Q: What does r2SCAN+rVV10 give for ordered Mg$_{0.5}$Zn$_{0.5}$O in Pmn2$_1$, orthorhombic?
A: The volume is 11.7 Å^3/atom.

Task: estimate the PBE+D3(BJ) result for Cu4 O1 S1 in P$\bar{4}$3m, cubic (under uniaxial strain of +2% in the [111] direction).
Answer: volume 16.1 Å^3/atom

Q: What does PBE give for Ir2 Pd1 Pt1 Si4 in Pm, monoclinic (ε$_{biax}$ = -3.6% in the (001) plane)?
A: The DOS within ~0.2 eV of E$_F$ is 0.145 states/eV per atom.

Q: What does PBE give for H1 O1 Rb1 in P2$_1$/m, monoclinic (ε$_{biax}$ = +1.6% in the (001) plane)?
A: The calculated minimum direct energy gap is 3.076 eV.

Q: What does MACE-MPA-0 (machine-learned potential) give for In1 N3 Sc1 Y1 in P3m1, trigonal?
A: The c$_{44}$ is 86.28 GPa, the polycrystalline Poisson's ratio ν (Hill average) is 0.243, the v$_L$ (polycrystal) is 6.856 km/s, the shear sound speed (polycrystalline) is 3.994 km/s and the Debye temperature from elastic wave velocities is 560.2 K.

Q: What does PBEsol give for ordered MgTe$_{0.25}$Se$_{0.75}$ in P$\bar{4}$3m, cubic?
A: The CBM effective mass is 0.21 m₀.

Task: estimate the PBE+D3(BJ) result for SbI3Cl8 in P-1 (remark: doubtful).
Answer: directionally averaged hole effective mass (harmonic mean) 3.034 m₀

Q: What does r²SCAN give for a sheet of ordered InTe$_{0.5}$Se$_{0.5}$ (+1.5% in-plane biaxial strain)?
A: The ⟨d$_{NN}$⟩ is 2.762 Å, the thickness between the outermost atoms is 5.354 Å, the smallest first-neighbour distance of selenium is 2.708 Å and the maximum first-shell bond length around selenium is 2.708 Å.